First-principles data

At the SevenNet-l3i5 (machine-learned potential) level, CsNa3La2Ru2O12 in P-4m2 (remark: doubtful: the cell and its end members may not have kept one structure) shows a ΔH_mix relative to Cs2LaRuO6 (Fm-3m) and Na2LaRuO6 (Fm-3m) of -1.315 meV atom⁻¹.